- perovskite (SrHfO$_3$)_8 containing 1 Hf-site In and 1 O-site F, lowest arrangement found, stress-free, space group P1, pseudocubic axes a ≤ b ≤ c: DFT-LDA (remark: the same calculation in r2SCAN+rVV10 missed its lab check) soft-mode frequency along the a axis 195 cm⁻¹, frequency of the soft mode polarized along b 195 cm⁻¹, wavenumber of the soft transverse optical phonon polarised along c 131 cm⁻¹, a-axis soft-mode contribution normalized to the a-axis ionic dielectric constant 0.08, soft-mode fraction of the ionic dielectric tensor component ε$_{ion}$,bb 0.10, relative weight of the soft mode in the phonon part of the permittivity (E ∥ c) 0.13
- diamond cubic Si (Fd-3m), Ga on Si's site next to Ga on Si's site, net spin 1 μB at charge -1 and 0 μB at charge -2: HISS (remark: the pair isn't bound at some charges; this method missed its lab check) (−1/−2) double acceptor level above the valence band 1.11 eV, (−1/−2) double acceptor level below the conduction band 0.31 eV
- hydroxylated monoclinic HfO2(-111), with 2.3 terminal OH and 2.3 bridging OH per nm², Cl atom (in CH3Cl2Si; bonded to Si, and to Hf of the surface) of reacted SiMeCl3 (split into CH3Cl2Si (on Hf and O) and Cl (on Hf)), coverage 0.76 per nm²: HSE06 ΔSCF on r2SCAN+rVV10 geometries (remark: not checked against measurements; other products may be lower) core-level Cl 2p3/2 binding-energy shift (relative to Cl bonded to Si in gaseous SiMeCl3) -1.14 eV
- cubic SrTiO$_3$, interstitial platinum atom (Pt$_{i}$): DD-RSH-CAM (remark: a lower state may be missing; spin-orbit coupling matters here, and is left out; less sure for a partly filled d or f shell; a charge may not be stable; this method missed its lab check) (+4/+3) transition level above the valence band 0.68 eV, (+4/+3) transition level below the conduction band 3.59 eV, (+3/+2) triple donor level above the valence band 0.89 eV, (+3/+2) triple donor level below the conduction band 3.38 eV
- amorphous In-Ga-Zn oxide (In:Ga:Zn = 2:3:1), Ga atom (bonded to 4 O at 1.78 to 1.89 Å), defect-free, quenched sample 5: HSE06 on r2SCAN geometries (remark: such values missed their lab check; a learned potential made the glass) quadrupole interaction constant C_Q of the ⁷¹Ga nucleus -20.5 MHz
- ZnTe, substitutional indium on the zinc site (In$_{Zn}$), charge +1, no free-carrier scattering, 1e20 defects/cm³: r2SCAN + T-matrix and Boltzmann transport (remark: this method missed its lab check on dopants that give free carriers; the defect's scattering is probably a little low; the change in the bonds probably reaches beyond the atoms calculated) average phonon-defect scattering rate at 0.5 THz 0.030 ns⁻¹, average phonon-defect scattering rate at 1 THz 1.0 ns⁻¹, average phonon-defect scattering rate at 1.5 THz 21 ns⁻¹, average phonon-defect scattering rate at 2 THz 14 ns⁻¹
- a-SiO$_2$ surface at a coverage of 4.1 OH/nm², band of the Hf-O stretch of O bonded to C and Hf (mixed with the O-C stretch of CH3 bonded to O; one mode per cell) at the reacting site after the step O-H* + O-Hf(OMe)3* → (O)2Hf(OMe)2* + MeOH (earlier: Hf(OMe)4 monomer binds at O-H and loses OMe as MeOH), 1.5 nm² cell: GGA-PBEsol (remark: not checked against measurements; one small patch, and a learned potential made the glass; the product may have lower forms) infrared band strength per cell for out-of-plane polarisation 40 km/mol
- loss of a C atom from CCHCHCC* to the Rh(100) surface, leaving CCHCHC* + C*: harmonic transition-state theory on rev-vdW-DF2 (remark: this method missed its lab check on barriers) log10(k$_f$/s⁻¹) at 200 °C 3.4, log10(k$_f$/s⁻¹) at 300 °C 5.0, log10(k$_f$/s⁻¹) at 400 °C 6.1, base-10 logarithm of the per-site reverse rate constant in s⁻¹ at 300 °C and unit coverages -4.1
- Ga-Zn-O in the amorphous phase (Ga:Zn at. ratio 2:1), Ga atom (bonded to 5 O; to 4 O without the defect; 2.43 Å from the defect) at interstitial H (charge -1; as a hydroxyl; nearest metals Ga at 2.4 Å, Ga at 2.4 Å, Ga at 2.7 Å, Zn at 2.8 Å and Ga at 3.1 Å): LAK on r2SCAN geometries (remark: such values missed their lab check; a learned potential made the glass; metals trap two of the electrons; includes a lasting rearrangement of the glass) quadrupole interaction constant C_Q of the ⁷¹Ga nucleus -11.6 MHz
- InGaZnO4 (R3m) with Zr on 4% of the In sites (4.9×10²⁰ cm⁻³), crystal with Ga and Zn in separate layers, periodic array of neutral dopants, at the undoped r2SCAN lattice, no spin-orbit coupling: LAK on r2SCAN geometries (remark: not checked against measurements) free-electron density normalized to the dopant density (n/N$_{dop}$) 1
- amorphous La2Si2O7, reaction La-O + NH3 → La-NH2 + H-O of one molecule with one La-O bond, mean over 3 typical bonds: PBE0-D3(BJ) on r2SCAN+rVV10 geometries (remark: barely checked against measurements; a learned potential made the glass; probably about 0.2 eV too low, to judge by coupled cluster on molecules; the search is unsure in glasses with a metal; at some sites the attacked bond doesn't fully break; a higher saddle may lie on the way; at some sites it includes a lasting rearrangement of the glass; at some sites a higher saddle may lie on the way) transition-state energy relative to the gas-phase molecule and pristine glass 1.58 eV
- the reaction SiH3Cl* → SiH3* + Cl* on Ni/Si-terminated NiSi(111) precovered with 1.9 (EtCp) per nm², 1.54 nm² cell: optB88-vdW//rev-vdW-DF2 (remark: not checked against measurements; an adsorbed state may be short-lived) ΔE of reaction with adsorbates at infinite separation -1.38 eV
- Ru2Al3 (I4/mmm), Ge on Al's site, the lowest of the inequivalent sites, rich limits set by the pure elements or spontaneous vacancies, ignoring other compounds: RPBE on r2SCAN geometries (remark: not checked against measurements) solution energy of Ge under Ru-rich conditions, relative to bulk Ge -0.56 eV, solution energy of Ge under Al-rich conditions, relative to bulk Ge 0.56 eV
- SiO$_2$ on Si$_{0.75}$Ge$_{0.25}$(001) with the in-plane lattice parameter of the Si$_{0.75}$Ge$_{0.25}$ fixed to that of Si, Si dangling bond (backed by two Si and one Ge, a centre of the Pb family) near the interface, 0.9 Å into the Si0.75Ge0.25 from interface 1, total charge 0, reaction: Si• + H2S → Si-SH + H: HISS (remark: one path at one site in one model; the bonds that change differ from those named; the released atom ends up bonded, not free; an end point may not be fully relaxed; not checked against measurements) forward energy barrier 0.55 eV, reverse reaction barrier 1.03 eV, total-energy change from initial to final state -0.48 eV
- Langmuir–Hinshelwood step cyclo[CCHCH$_2$CHCCHCH$_2$CH](a) + O(a) → cyclo[CCCH$_2$CHCCHCH$_2$CH](a) + OH(a) over Pt(111): optB88-vdW//rev-vdW-DF2 (remark: the same calculation in rev-vdW-DF2 missed its lab check) activation energy relative to the separately adsorbed reactants 1.52 eV
- monoclinic ZrO$_2$, pair made of substitutional fluorine on the oxygen site and substitutional silicon on the zirconium site (F$_{O}$–Si$_{Zr}$), charge 0, spin 1/2, on the O site with 4 Zr at a mean 2.21 Å, about C1 symmetry, nucleus: O with 3 Zr at 2.08 to 2.18 Å, 2.67 Å from the atom with the most spin: HSE (remark: this charge is never the stable one) ¹⁷O isotropic hyperfine coupling constant -26.5 MHz, axial component of the ¹⁷O hyperfine tensor, (A∥ − A$_{iso}$)/2 -3.73 MHz, ¹⁷O quadrupolar coupling constant C$_Q$ 0.88 MHz, electric field gradient asymmetry parameter 0.57, site spin magnetisation (Voronoi-cell integration) 0.040 electrons, N$_s$↑ − N$_s$↓ in the atom's PAW sphere 0.003 electrons